Simulation summary

Cr$_2$Mn$_3$Al (P4/mmm, tetragonal), under 10 GPa pressure
functional: r²SCAN
volume: 10.8 Å³ per atom

CdAs$_2$PbO$_6$ (R3, rhombohedral)
functional: r²SCAN
density: 5.561 g/cm³
mean distance to the nearest neighbour: 1.870 Å
lattice constant a: 5.908 Å
lattice constant c: 16.76 Å
mean distance from the As site to its 3 nearest neighbours: 1.797 Å

BaCuO$_2$ (Cmcm, orthorhombic)
functional: r²SCAN
volume: 16.5 Å³ per atom

In$_2$B$_4$As$_3$N$_3$ (P3m1, trigonal)
functional: PET-OMAD-S (machine-learned potential)
lowest optical phonon at the zone centre (negative if imaginary): -35.66 cm⁻¹

GaAl$_3$Sb$_2$As$_2$ (Pmm2, orthorhombic)
functional: r²SCAN
remark: doubtful
mean electron effective mass: 0.13 electron masses

In2GaAlSb4 (I-4)
functional: MS-B86bl
volume: 32.4 Å³ per atom

NaCuHgSnSe$_4$ (I-4, tetragonal), biaxial ε$_∥$ = +1.2%, (110) plane
functional: vdW-DF-C09
energy relative to the unstrained cell: 1.625 meV/atom
mean in-plane stress, positive in tension: 0.799 GPa

Ti$_4$C$_5$ (I4/m, tetragonal), fixed Ti$_4$O$_5$ cell
functional: TM
density of states within about 0.2 eV of the Fermi level: 0.381 states/eV per atom

LaYCN$_2$O$_2$ (P3m1, trigonal), under 5 GPa pressure
functional: HSE06
change in volume: -3.908 %

BGe$_2$P (I-42d, tetragonal)
functional: MACE-MPA-0 (machine-learned potential)
formation energy: 0.06 eV per atom

tetragonal KN$_3$
functional: DD-RSH-CAM
calculated band gap: 7.91 eV

MgBeZn$_2$Te$_4$ (R3m, rhombohedral), under biaxial strain of -2.4% in the (10-10) plane, other dimensions fixed
functional: HSE06
remark: without LO-TO splitting
highest zone-center phonon frequency: 498 cm⁻¹

V$_4$W (R-3m, rhombohedral)
functional: r²SCAN
lowest optical phonon at the zone centre (negative if imaginary): 184.7 cm⁻¹

YSbSe (I4/mmm, tetragonal)
functional: HSE06
density of states within about 0.2 eV of the Fermi level: 0.045 states/eV per atom

In$_2$AlN$_2$Sb (P3m1, trigonal)
functional: HSE06
remark: without LO-TO splitting
highest zone-center phonon frequency: 622 cm⁻¹

LaNbO4 (I41/a), +1.6% biaxial strain in the (001) plane, other dimensions held
functional: r²SCAN
lowest optical phonon at the zone centre (negative if imaginary): 97.67 cm⁻¹
mean electronic relative permittivity: 4.271
long-wavelength refractive index (mean over directions): 2.067
birefringence (extraordinary less ordinary index): -0.055
measured: unstrained LaNbO4 (fergusonite, C2/c): refractive index 2.077 (single crystal, least principal value)

BaLaTi2O6 (P4/mmm)
functional: MACE-MPA-0 (machine-learned potential)
lowest optical phonon at the zone centre (negative if imaginary): 41.19 cm⁻¹

TaFePtPd (I-4m2), +1% biaxial strain in the (001) plane
functional: r²SCAN
lattice constant a: 3.895 Å
lattice constant c: 7.871 Å
density: 14.97 g/cm³
mean distance to the nearest neighbour: 2.754 Å
shortest distance from Fe to its first shell of neighbours: 2.754 Å
longest distance from Fe to its first shell of neighbours: 2.769 Å

VSi$_2$ (Fddd, orthorhombic), biaxial ε$_∥$ = -0.5%, (100) plane
functional: HSE06
calculated band gap: 0.00 eV
measured: unstrained VSi2 (P6222): band gap 0 eV (a metal, no gap)

Zr$_2$PtPdAl$_2$ (P-6m2, hexagonal), fixed Zr$_2$PtPdGa$_2$ cell
functional: HSE06
density of states within about 0.2 eV of the Fermi level: 0.546 states/eV per atom

Li$_3$ClI$_2$ (Imm2, orthorhombic), under biaxial strain of +1.5% in the (001) plane, other dimensions fixed
functional: r²SCAN
mean distance to the nearest neighbour: 2.539 Å
shortest distance from Li to its first shell of neighbours: 2.396 Å
longest distance from Li to its first shell of neighbours: 2.496 Å

ZrHfSe$_2$Te$_2$ (P2/m, monoclinic)
functional: rev-vdW-DF2
density of states within about 0.2 eV of the Fermi level: 0.161 states/eV per atom

HfTi$_2$N (Cmmm, orthorhombic)
functional: r²SCAN-L
formation energy: -1.08 eV per atom

Sr$_2$CrNbO$_6$ (C2/m, monoclinic), under 4 GPa pressure
functional: HSE06
remark: not the ground state
longest distance from O to its first shell of neighbours: 1.961 Å
change in volume: -2.107 %